Crystal  Space group  System  Method  Result
Cs2SnSbAs  Ima2  -  r²SCAN  volume per atom 44.5 Å³/atom
HfOS  P2_13  -  GW (G0W0 from r2SCAN)  calculated E_g 4.36 eV
Fe2CrO3F3  R-3  -  r2SCAN+U  calculated density 4.31 g/cm3; energy above the convex hull of competing phases 58 meV per atom
LiBiS2  P2/m  -  PBE  calculated density 4.88 g/cm3; energy above the convex hull of competing phases 23 meV per atom; cohesive energy 3.29 eV/atom
Rb2AuAs  Cmcm  -  HSEsol  volume per atom 32.0 Å³/atom
YPt5Bi  R-3m  -  r²SCAN  volume per atom 18.8 Å³/atom
Pr2CoAlO6  P2/c  -  r²SCAN  volume per atom 10.8 Å³/atom
Ti4CoC3  P6_3/mmc  -  r²SCAN  volume per atom 11.2 Å³/atom
K2MgV2O7  P4_2/mnm  -  r²SCAN  ΔE_f -2.64 eV/atom
Ca3GdSb3  P213  -  r²SCAN  net magnetization 0.00 Bohr magnetons per atom
SnI2F2  P2/c  -  r2SCAN+rVV10  ΔE_f -1.51 eV/atom
Hf4H7  P-42m  no spin  r²SCAN  volume per atom 9.3 Å³/atom